[r2SCAN+rVV10 on rescaled rev-vdW-DF2 geometries] single Ge-for-Ti substitution 5.1 Å under the mixed Si–Ti termination of Ti5Si3(0001), Ge relaxes off the site (remark: the same calculation in rev-vdW-DF2 missed its lab check on pure metals; the slab may have a lower magnetic state): substitution energy (Ge taken from solid Ge, Ti returned to solid Ti) = 2.57 eV
[rev-vdW-DF2] single W-for-Ti substitution 3.1 Å under the mixed Si–Ti termination of TiSi(210), axes b < c < a (remark: this method missed its lab check on pure metals): substitution energy (W taken from solid W, Ti returned to solid Ti) = 1.26 eV, segregation energy (from the like site 5.1 Å deep, negative if this site is favored) = -0.13 eV
[RPBE on r2SCAN geometries] Be on Ir's site in amorphous Ir45Ta55, mean over sites (remark: not checked against measurements; a learned potential made the glass; only 2 sites gave a value): substitution energy (against bulk Be and bulk Ir) = 0.71 eV
[BEEF-vdW on rescaled rev-vdW-DF2 geometries] Pt substituted for one Si atom in the top plane of the Si-terminated C49-TiSi2(021) surface, axes a < c < b (remark: the same calculation in rev-vdW-DF2 missed its lab check on pure metals; the real surface would probably be partly covered by its own adatoms): substitution energy (Pt taken from solid Pt, Si returned to solid Si) = -0.24 eV, segregation energy (from the like site 5.4 Å deep, negative if this site is favored) = -0.71 eV
[PBEsol on r2SCAN geometries] K-for-W substitution in amorphous W2C, mean over sites (remark: not checked against measurements; a learned potential made the glass): substitution energy (against bulk K and bulk W) = 4.00 eV
[r²SCAN] Pt-for-Ta substitution in amorphous Ta50C25N25, mean over sites (remark: not checked against measurements; a learned potential made the glass): substitution energy (against bulk Pt and bulk Ta) = 1.57 eV
[r2SCAN+rVV10 on rescaled rev-vdW-DF2 geometries] Al-terminated NiAl(100) with one Al atom in the surface plane replaced by Ta (remark: the same calculation in rev-vdW-DF2 missed its lab check on pure metals; the clean slab may be magnetic): substitution energy (Ta taken from solid Ta, Al returned to solid Al) = 1.65 eV
[BEEF-vdW on rescaled rev-vdW-DF2 geometries] substitutional P at the Si site 2.1 Å below the Sc-terminated ScSi(010) surface, axes c < a < b (remark: the same calculation in rev-vdW-DF2 missed its lab check on pure metals; run without spin, though it may be magnetic): substitution energy (P taken from gaseous PH3 minus 3/2 H2, Si returned to solid Si) = -0.73 eV
[BEEF-vdW on rescaled rev-vdW-DF2 geometries] N-terminated (10-11) surface of epsilon-phase TaN containing one W-on-Ta point defect at a depth of 0.9 Å (remark: the same calculation in rev-vdW-DF2 missed its lab check on pure metals): substitution energy (W taken from solid W, Ta returned to solid Ta) = 1.46 eV, segregation energy (from the like site 3.3 Å deep, negative if this site is favored) = 0.01 eV
[rev-vdW-DF2] substitutional Hf at the Zr site 1.1 Å below the Si-terminated ZrSi2(021) surface, axes c < a < b (remark: this method missed its lab check on pure metals): substitution energy (Hf taken from solid Hf, Zr returned to solid Zr) = 0.27 eV, segregation energy (from the like site 4.6 Å deep, negative if this site is favored) = -0.01 eV
[rev-vdW-DF2] single S-for-Mo substitution 1.2 Å deep in the Si-terminated (10-11) slab of hexagonal MoSi2, S relaxes off the site (remark: this method missed its lab check on pure metals): substitution energy (S taken from gaseous H2S minus H2, Mo returned to solid Mo) = 0.70 eV, segregation energy (from the like site 4.6 Å deep, negative if this site is favored) = -3.00 eV
[RPBE on r2SCAN geometries] Ge-for-Zr substitution in amorphous Ru50Zr50, mean over sites (remark: not checked against measurements; a learned potential made the glass; only 1 site gave a value): substitution energy (against bulk Ge and bulk Zr) = 0.79 eV
[rev-vdW-DF2] H in place of one Rh atom 4.0 Å below the Rh(110) surface, H sits at the side of the vacancy, whose formation is included (remark: this method missed its lab check on pure metals): substitution energy (H taken from gaseous ½ H2, Rh returned to solid Rh) = 1.62 eV, segregation energy (from the like site 5.2 Å deep, negative if this site is favored) = -0.01 eV
[RPBE on r2SCAN geometries] P-for-Ti substitution in amorphous Ti47N33O20, mean over sites (remark: not checked against measurements; a learned potential made the glass): substitution energy (against bulk P and bulk Ti) = 3.25 eV
[r2SCAN+rVV10 on rescaled rev-vdW-DF2 geometries] one Nb solute atom at a top-plane substitutional site of the Mo(321) stepped surface (remark: the same calculation in rev-vdW-DF2 missed its lab check on pure metals): substitution energy (Nb taken from solid Nb, Mo returned to solid Mo) = -0.50 eV, segregation energy (from the like site 4.0 Å deep, negative if this site is favored) = -0.10 eV
[rev-vdW-DF2] Pd_W defect 3.1 Å beneath the Si-terminated surface of tetragonal WSi2(112) (remark: this method missed its lab check on pure metals): substitution energy (Pd taken from solid Pd, W returned to solid W) = 0.68 eV, segregation energy (from the like site 5.1 Å deep, negative if this site is favored) = -0.51 eV